Calculated properties

HSE06 gives Ru2Mo (P63/mmc) a calculated band gap of 0.00 eV.
HSE06 predicts that a Sn2MgAs2(11-20) slab (R-3m) (8.1 Å thick film) has a calculated band gap of 0.34 eV.
r2SCAN predicts that GaPdRu2Sc4 (R-3m) has a calculated band gap of 0.00 eV.
r2SCAN predicts that a LuRbO2(11-20) slab (P63/mmc) (6.8 Å thick film) has a calculated band gap of 2.31 eV.
HSE06 predicts that Cd6Se4TeS (C222) has a calculated band gap of 1.49 eV.
r2SCAN predicts that a (110)-oriented film of RuZr3O (thickness t ≈ 9 Å (ordered-cell indices), Hf substitution at the outermost Zr sites) has a calculated band gap of 0.00 eV.
vdW-DF-C09 predicts that TiS2I2 (P-1) has a calculated band gap of 0.58 eV.
HSEsol predicts that InY4Se2S (I4/mmm) has a calculated band gap of 0.00 eV.
HSE06 gives LuTaO4 (lutetium tantalate) (I41/a) a calculated band gap of 6.04 eV.
r2SCAN+SOC gives an InMo3S3(0001) slab (P63/m) (11.1 Å thick film) a calculated band gap of 0.00 eV.
HSE06 predicts that the (100) surface of Y3Pt2Ni (P21/m) (10.9 Å film) has a calculated band gap of 0.00 eV.
HSE12s gives a PdLaGe2Si(100) slab (I4mm) (6.7 Å thick film) a calculated band gap of 0.00 eV.
HSE06 predicts that a La3PAs2(010) slab (Immm) (12.1 Å thick film) has a calculated band gap of 0.15 eV.
HSE06 gives a VHf2CN2(11-20) slab (P3m1) (6.3 Å thick film) a calculated band gap of 0.00 eV.
HISS gives ordered Zr0.25Ti0.75Pd3 (P-3m1) a calculated band gap of 0.00 eV.
HSE06 gives CuPb2O2F2 (Fmmm) a calculated band gap of 0.00 eV.